Simulation summary

Crystal, Symmetry, System, Functional, Indium-115 quadrupole coupling constant eQV_zz/h [MHz], Voronoi atomic spin population ρ [electrons]
bixbyite indium oxide, Ia-3, "interstitial N, charge +1, spin 1, about C1 symmetry, nucleus: In with 5 O at 2.07 to 2.22 Å and 1 N at 2.42 Å, 2.42 Å from the atom with the most spin", PBEsol on HSE06 geometries, 137, 0.026
IGZO, P2/m, "W dopant on an In site paired with a vacant In site, Ga and Zn ordered in rows, charge +1, spin 1/2, on the In site with 6 O at a mean 2.19 Å and the In site with 6 O at a mean 2.19 Å, about C1 symmetry, nucleus: In with 6 O at 2.09 to 2.28 Å, 2.23 Å from the atom with the most spin", DD-PBE0 on HSE06 geometries, 162, -0.005